A (001) slab of monoclinic Ca$_{3}$Pt$_{2}$ [C2/m] was studied in r2SCAN, where its work function φ equals 2.50 eV.
Within r2SCAN, a (011) slab of orthorhombic La$_{2}$AcNi$_{6}$B$_{6}$C$_{3}$ [Fmmm] (spin polarisation off) is found to have a work function φ of 3.29 eV.